Computed values

crystal  symmetry  system  method  average DOS within approximately ±0.4 eV of the Fermi level [states/eV per atom]
Hf7ZrN8  P-1  neutral Hf vacancy (site 1 of 4), 32-atom cell  GGA-PBEsol  0.259
InSb$_4$Te$_7$  P$\bar{3}$m1, no. 164  neutral V$_{\mathrm{Te}}$ (site 4 of 4), 36-atom supercell  r2SCAN+D3(BJ)  0.271
MgIn$_5$Se$_8$  I$\bar{4}$m2, no. 119  neutral N$_{\mathrm{i}}$, 28-atom supercell  DFT-LDA  0.138
Ag$_{14}$SnGe  Amm2, no. 38  neutral V$_{\mathrm{Ag}}$ (site 3 of 7), 32-atom supercell  HSE  0.248